Simulation summary

C-substituted perovskite CaTiO₃ (1 C on Ti sites per 8 formula units), SG P1, stress = 0 by r2SCAN+rVV10 (remark: not checked against measurements) → effective co-ordination number of titanium 5.4, largest titanium shift from the ideal position 0.18 angstrom, average length of the bonds to carbon 1.288 angstrom, minimum C bond distance d_min 1.282 angstrom, effective co-ordination number of carbon 3, largest carbon shift from the ideal position 1.09 angstrom
perovskite CaTiO3 with 1 Zn for Ti and 2 Ta for Ti in 8 formula units, lowest arrangement found, stress-free, space group P1 by r2SCAN+rVV10 (remark: not checked against measurements) → effective co-ordination number of titanium 5.8, largest titanium shift from the ideal position 0.12 angstrom, average length of the bonds to zinc 2.067 angstrom, minimum Zn bond distance d_min 2.046 angstrom, effective co-ordination number of zinc 6, largest zinc shift from the ideal position 0.01 angstrom